DFT (PBEsol) gives the band of the rock of CH3 bonded to Si (mixed with the antisymmetric Si-C stretch of CH3 bonded to Si; the 3rd highest in wavenumber of 3 such; one mode per cell) at the reacting site before the step O-SiMe3* + BCl3 → O-BCl2* + SiMe3Cl (earlier: SiMe3(NMe2) binds at O-H and loses NMe2 as HNMe2) on α-cristobalite SiO2(101) surface with 4.9 single silanol groups per nm² (1.6 nm² cell) (remark: not checked against measurements) an IR intensity per cell from the dynamic dipole normal to the surface of 0.0 km/mol.
DFT (PBEsol) gives the band of the umbrella of CH3 bonded to Si (one mode per cell) at the reacting site after the step SiH3CH3(g) → SiH3* + CH3* (at the two atoms of one dimer (bare Si and bare Si)) on otherwise H-covered Si(001)-2×1 (2.4 nm² cell) (remark: not checked against measurements; the product may have lower forms; rough, from few k-points) a total in-plane IR intensity per cell (both components added) of 0.3 km/mol.